An In atom (bonded to 5 O; to 4 O without the defect; 3.88 Å from the defect) at interstitial H (charge -1; as a hydroxyl; nearest metals Zn at 2.3 Å, In at 2.6 Å, Zn at 2.9 Å, In at 2.9 Å and Ga at 2.9 Å) in low-density a-InGaZnO$_4$ (ρ = 5.53 g/cm³) was studied in r²SCAN (remark: such values missed their lab check, which had only other elements; a learned potential made the glass; metals trap two of the electrons, and in HSE06 such forms are almost never as stable as charge +1), where its nuclear quadrupole interaction constant C_Q(¹¹⁵In) equals -138 MHz and its asymmetry parameter of the nuclear quadrupole interaction equals 0.45.